Simulation summary

formula & space group & system & method & formation energy [eV/atom] \\
\hline
Sr8Cu15InO16 & C2/m & - & HSE & -1.41 \\
intermetallic FeCo$_6$ & #12 & - & r²SCAN & -0.06 \\
intermetallic Hf$_5$Ir$_3$ & #178 & - & r²SCAN & -0.87 \\
Al$_{24}$N$_{32}$SbSc$_7$ & #8 & no spin & r2SCANh & -1.49 \\
Cu$_2$HgSeSnTe$_3$ & #8 & - & r²SCAN & -0.22 \\
barium nickel silicide (Ba$_2$Ni$_2$Si) & #166 & - & r2SCAN+rVV10 & -0.35 \\
PbTb2Te4 & P2/m & - & r2SCAN+rVV10 & -1.31 \\
BiTa7O19 & P-6c2 & - & HSE & -2.79 \\
NOZr$_4$ & #109 & - & r²SCAN & -1.66 \\
Hf4CN & Imma & - & r²SCAN & -1.03 \\
zirconium tantalum telluride (ZrTaTe$_4$) & #164 & - & r2SCAN+rVV10 & -0.69 \\
titanium molybdenum carbide (Ti$_3$MoC$_3$) & #63 & - & r²SCAN & -0.76 \\
ordered HfGa$_{1.5}$Al$_{0.5}$ & #65 & - & r²SCAN & -0.48 \\
melilite-type Ba$_2$CdGe$_2$O$_7$ & - & - & r2SCAN+rVV10 & -2.34 \\
CdCu$_2$S$_2$Se$_2$Sn & #42 & - & r²SCAN & -0.49 \\
Ca4CoO6 & R-3c & - & r2SCAN+U & -2.68 \\
copper beryllium tin telluride (Cu$_2$BeSnTe$_4$) & #82 & - & HSEsol & -0.30 \\
Cu2ErScTe4 & P3m1 & - & r2SCAN+rVV10 & -0.95 \\
scandium(III) selenide (Sc$_2$Se$_3$) & #70 & no spin & r2SCAN+rVV10 & -1.98 \\
cesium rubidium yttrium bromide (Cs$_2$RbYBr$_6$) & #225 & - & r²SCAN & -2.10 \\
intermetallic ScPt$_8$ & #139 & - & GGA-PBEsol & -0.49 \\
intermetallic Tb$_2$In$_3$Pb$_3$ & #99 & - & r2SCAN+rVV10 & -0.48 \\
calcium silver tin selenide (CaAg$_2$SnSe$_4$) & #82 & - & r²SCAN & -0.72 \\
cesium telluride (Cs$_2$Te$_2$) & #194 & - & r2SCAN+rVV10 & -1.06 \\